{"compound": "YAlPAs", "space_group": "No. 160", "method": "PET-OMAD-S (machine-learned potential)", "formation energy from the elements [eV atom⁻¹]": -0.7}
{"compound": "ordered Sn0.5Si0.5O2", "space_group": "No. 216", "method": "DFT-PBE", "remark": "without LO-TO splitting", "highest-frequency Γ mode without LO–TO splitting [cm⁻¹]": 1037}